First-principles data

When substitutional Ga on the Al site (Ga_{Al}) in Ag2Zn3Al2 in C2/m (1 in 8) is calculated with mBEEF, the N(E) within ~0.4 eV of E_F is 0.301 states/eV per atom.
When the (100) surface of KAgF3 in Pnma (12.3 Å film) is calculated with GGA-PBEsol, the E_vac − E_F is 6.12 eV.
When NbVCo2Ge2 in Pm is calculated with N12, the theoretical largest eigenvalue gap in the neighborhood of the Fermi level is 0.737 eV and the theoretical gap between the highest occupied and lowest unoccupied levels is 0.737 eV.
When V4Cr3Ga in P4/mmm is calculated with DFT-LDA, the N(E) within ~0.4 eV of E_F is 0.908 states/eV per atom.
When a neutral Mg interstitial in MgCd2SnO4 in Amm2 (32-atom cell, from the pure elements) is calculated with DFT-LDA (remark: doubtful: it includes the strain energy of another functional's geometry), the defect formation enthalpy ΔH_f is -0.43 eV.
When substitutional As on the Si site (As_{Si}) (next to 3 Co and 6 Zr) in ZrCoSi in P21/m (1 in 12) is calculated with HSE (remark: doubtful: the average over energy may be far from the value at the Fermi level itself, and can even change the other way), the N(E) within ~0.4 eV of E_F is 0.485 states/eV per atom.
When the (100) surface of TeO2 in Fdd2 (9.7 Å film) is calculated with r2SCAN+rVV10, the theoretical bandgap is 2.92 eV. Experiment gives bulk TeO2 (P41212) an optical gap of 3.5 eV.
When the (110) surface of Sr2AgBi in Fm-3m (14.0 Å film) is calculated with MACE-MPA-0 (machine-learned potential), the surface energy γ is 0.45 J m-2.
When CaLa2Ag6 in P6/mmm is calculated with GGA-PBEsol, the N(E) within ~0.4 eV of E_F is 0.697 states/eV per atom.
When the (0001) surface of BaMo3Se3 in P63/m (11.2 Å film) is calculated with HISS, the theoretical bandgap is 0.00 eV.
We ran r²SCAN on Si substituting for O (next to 2 Mo and 1 Ni) in wolframite-type NiMoO4 in P2/c (1 in 32) (remark: not the ground state; doubtful: a label or description may not fit the structure that was computed) and found that its doped-site bond distance d_avg, averaged over the 3 nearest neighbours is 1.717 Å.
When an atomically thin sheet of MnPdTe2 in R3m (3 layers) is calculated with rVV10, the theoretical bandgap is 0.00 eV.
We ran r²SCAN on CdZn2Se3 in P3m1 and found that its unit-cell edge length a is 4.103 Å, its c is 10.16 Å, its ρ_calc is 5.380 g/cm3, its mean nearest-neighbor separation is 2.480 Å and its minimum nearest-neighbour distance is 2.440 Å.
We ran PET-OMat-S (machine-learned potential) on substitutional Sn on the Al site (Sn_{Al}) (5-fold site) in BaZnAl3 in I4mm (1 in 15) and found that its substitutional energy is -0.37 eV.
When Cs2PtH4 in P42/mnm is calculated with GGA-PBEsol, the volume is 22.9 Å³/atom.
We ran r²SCAN on a neutral Al-on-Au antisite in Y3Au2Al in P4/mmm (24-atom cell) and found that its average displacement of first-nearest-neighbor atoms away from the defect site is 0.022 Å and its largest host-atom relaxation distance is 0.351 Å.
We ran DFT-LDA on the neutral In self-interstitial (In_{i}) in In5NP4 in Cm (30-atom cell, from the pure elements) (remark: doubtful: it includes the strain energy of another functional's geometry) and found that its defect formation enthalpy ΔH_f is 0.35 eV.
When a neutral Ga-on-Al antisite (site 1 of 4) in Ga3Al4As6Sb in Imm2 (28-atom cell) is calculated with HSE, the theoretical largest eigenvalue gap in the neighborhood of the Fermi level is 1.504 eV and the theoretical gap between the highest occupied and lowest unoccupied levels is 1.504 eV.
We ran DSH on substitutional Ti on the Ba site (Ti_{Ba}) in scheelite-type BaWO4 in I41/a (1 in 4) and found that its theoretical gap between the highest occupied and lowest unoccupied levels is 1.909 eV, its total spin magnetic moment of the cell is 2 μ_B and its maximum local spin moment is 0.778 μ_B.
We ran r²SCAN on a substitutional In impurity (In_{Ni}) in Ni (1 in 27) and found that its N(E) within ~0.4 eV of E_F is 1.204 states/eV per atom, its spin polarization near E_F is -71.41 %, its total spin magnetic moment of the cell is 16.19 μ_B and its maximum local spin moment is 0.719 μ_B.
We ran SOGGA on orthorhombic PdGe and found that its theoretical bandgap is 0.00 eV.
We ran GGA-PBEsol on a (100) thin film of SrScHfPt2 (about 9 Å thick, with Ni for the outermost Pt) and found that its E_vac − E_F is 3.16 eV.
We ran vdW-DF2 on the (10-10) surface of Y2RhGa3 in P63/mmc (4.7 Å film) (remark: doubtful: it includes the strain energy of another functional's geometry) and found that its surface energy γ is 0.75 J m-2.
We ran SevenNet-l3i5 (machine-learned potential) on HgB2SnO6 in R-3 and found that its Hill shear modulus is 29.12 GPa, its E_Hill is 80.84 GPa, its C11 is 229.7 GPa, its C12 is 116.0 GPa, its C13 is 84.35 GPa and its C33 is 126.1 GPa.
When the (110) surface of CuZnBi in F-43m (6.6 Å film) is calculated with GGA-PBEsol, the E_vac − E_F is 4.39 eV.
We ran r²SCAN on Mg2SnGeN4 in Pc and found that its volume is 12.8 Å³/atom.
We ran HSE on the (10-10) surface of Sc2TiB6 in P6/mmm (4.6 Å film) and found that its N(E) within ~0.2 eV of E_F is 0.208 states/eV per atom.
We ran r²SCAN on the (10-10) surface of TaRu5 in P-62m (12.3 Å film) and found that its N(E) within ~0.2 eV of E_F is 1.074 states/eV per atom.
We ran OFR2 on substitutional Br on the Te site (Br_{Te}) in CdHg2Se2Te in Cm (1 in 6) (remark: doubtful: it includes the strain energy of another functional's geometry) and found that its substitutional energy is -0.32 eV.
We ran GGA-PBEsol on Sc4InGeC2 in P-6m2 and found that its N(E) within ~0.4 eV of E_F is 0.452 states/eV per atom.
We ran vdW-DF-cx on a neutral As antisite on the Sc site (As_{Sc}) in CaScAsO in Pmma (32-atom cell, from the pure elements) (remark: doubtful: it includes the strain energy of another functional's geometry) and found that its defect formation enthalpy ΔH_f is 4.90 eV.
We ran r²SCAN on substitutional Cs on the Ba site (Cs_{Ba}) (next to 8 As and 6 Pd) in Ba2Pd3As3 in Immm (1 in 8) and found that its substitutional energy is 2.85 eV.